Calculated properties

r2SCAN on r2SCAN+rVV10 geometries gives a surface Mo atom (bonded to 2 O and 10 Mo, and to Cl of the adsorbate; 1.2 Å below the adsorbate-free surface's top heavy atom) beside intact adsorbed HfCl4 on half-monolayer (2×1) phase of O in triply coordinated sites on Mo(110) (coverage 0.89 per nm²) (remark: at best metastable, as a reacted form is lower) a Q_Bader of Mo (ground state) of 0.53 e and a Q_Bader of Mo (final state, incl. core-hole charge) of 0.08 e.